Simulation summary

[HSE06 hybrid DFT] GaNiZr₄ (No. 124): cell volume per atom = 19.4 Å^3/atom
[N12] LuLiS₂ (No. 141) (remark: doubtful: it includes the strain energy of another functional's geometry): heat of formation = -1.69 eV atom⁻¹
[DFT (PBEsol)] Ga₅IrSc₃ (No. 189), (10-10)-oriented surface, t_film = 11.4 Å: mean density of states in a window of roughly ±0.2 eV centred on E_F = 0.664 states/eV per atom
[rVV10] LaHCl₂ (No. 63): calculated band gap E_g = 3.97 eV